Calculated properties

Ce1 K2 O4 Y1 (P2/m, monoclinic) by r2SCAN+U -> effective electron mass at 8° to the ab-plane normal 0.70 m_0, conduction-band effective mass normal to that direction 0.86 m_0
Au6 Ca1 In1 (Pm-3, cubic) by DFT-r2SCAN -> mean Bader effective charge Q_B of Ca 1.41 e, mean Bader effective charge Q_B of Au -0.39 e, mean Bader effective charge Q_B of In 0.91 e
C16H16N2O2S2 (C2/c) by r2SCAN+rVV10 -> V_zz at the O nucleus -11.7 ×10²¹ V/m², EFG asymmetry parameter η at the O site 0.47, absolute value of eQV_zz/h at the oxygen nucleus 7.25 MHz, highest ν_NQR(O) 2.09 MHz, V_zz at the N nucleus -9.79 ×10²¹ V/m², EFG asymmetry parameter η at the N site 0.02
LuCrPoO6 (P-31c) by DFT-r2SCAN -> net magnetic moment μ 0.00 μB per atom
Br7 In3 Se1 (P3m1, trigonal) by r2SCAN+rVV10 -> energy offset between the first and second valence bands 0.00 eV
C3 W1 Y3 (Cmcm, orthorhombic) by DFT-r2SCAN -> DOS at E_F with SOC 0.31 per eV per atom, E_coh (SOC) 6.57 eV/atom
Al2 Fe3 V3 (R3m, rhombohedral) by DFT-r2SCAN -> L* value 83, colour parameter a* -1, CIE b* -1, colour coordinate C* (CIELAB) 2
H6 N1 P1 Se2 (Cmme, orthorhombic) by r2SCAN+rVV10 -> theoretical minimum direct band gap 2.34 eV
Cr1 Ga1 Te3 (P21/m, monoclinic) by r2SCAN+rVV10 -> Ga 4s orbital occupancy per atom 1.2, centroid of the occupied Ga 4s PDOS (E_VBM = 0) -7.31 eV, Ga 4p orbital occupancy per atom 1.9, Cr 3d orbital occupancy per atom 4.8, centroid of the occupied Cr 3d PDOS (E_VBM = 0) -2.37 eV, Te 5s orbital occupancy per atom 1.7
Mo1 Ta6 V1 (I4/mmm, tetragonal) by DFT-r2SCAN -> partial DOS of Ta 5d states at E_F per eV and Ta atom 0.80, partial DOS of V 3d states at E_F per eV and V atom 0.93, partial DOS of Mo 4d states at E_F per eV and Mo atom 0.54
As1 K1 Rh2 Sb1 (I4mm, tetragonal) by DFT-r2SCAN -> D(E_F) 0.30 per eV per atom
Ir1 Ni2 Sn4 (R-3m, rhombohedral) by DFT-r2SCAN -> interband imaginary permittivity ε″ at 3 eV 17, interband imaginary permittivity ε″ at 5 eV 8.8